{"formula": "TiVMnFe", "sg": "#99", "xc": "r2SCAN", "position of the reflectivity dip [nm]": 490, "dip reflectivity R_dip [%]": 49}
{"formula": "BaGa3Cr9O19", "sg": "#186", "xc": "r2SCAN+U", "shear modulus μ [GPa]": 95.5, "Young's modulus E [GPa]": 245, "lateral contraction ratio ν": 0.28, "theoretical density [g/cm^3]": 5.54, "bulk modulus B [GPa]": 181, "A^U": 0.19}
{"formula": "Ti2CoRhSb2", "sg": "#6", "xc": "r2SCAN", "average volume per atom [Å3/atom]": 18}
{"formula": "Tl2Pb3ZrSe6", "sg": "#12", "xc": "r2SCAN+rVV10", "energy above hull (E_hull) [meV per atom]": 42, "cohesive energy of the solid [eV per atom]": 3.84, "theoretical density [g/cm^3]": 7.74, "ΔEf with SOC [eV per atom]": -0.752}